Computed values

Experiment gives NaTlO2 (R-3m) a = 3.351, c = 16.52 Å (CsCl2I type). When rhombohedral NaTlO₂ (sodium thallium oxide) (#166) is calculated with r²SCAN, the lattice constant a is 3.369 Å and the lattice parameter c is 16.39 Å.